{"formula": "Ge(100)-(2×1), with one SH and one H on each dimer, and every SH on the same side of the row", "case": "recoil ejection of Ge(SH) from the surface, kick along the outward normal to the group Ge(SH) as a whole, which has 3 Ge-Ge bonds to the surface and whose Ge lies 2.38 Å below the highest atom, 1.28 nm² cell at 0 K, one trajectory after a recoil of 6.926 eV", "xc": "r2SCAN molecular dynamics", "vertical displacement of Ge(SH) at 16.19 fs [Å]": 0.560, "vertical displacement of Ge(SH) at 31.59 fs [Å]": 1.04, "vertical displacement of Ge(SH) at 51.39 fs [Å]": 1.54, "vertical displacement of Ge(SH) at 73.39 fs [Å]": 2.01, "vertical displacement of Ge(SH) at 101.99 fs [Å]": 2.52, "vertical displacement of Ge(SH) at 134.12 fs [Å]": 3.02}